Simulation summary

Calculations on TiNb₄Si₂Sb (space group I4/mcm) with r2SCAN meta-GGA yield an average energy of a set of vacancies of 2.36 eV. Calculations on La₂MgSi₂ (space group Cmmm) with r2SCAN meta-GGA yield an average energy of a set of vacancies of 1.83 eV. Calculations on Zr₁₅Zn₂AlSb₂ (space group R-3m) with r²SCAN+rVV10 yield an average energy of a set of vacancies of 1.72 eV. With r2SCAN meta-GGA, we obtain for CaGa (space group Cmcm) an average energy of a set of vacancies of 1.40 eV.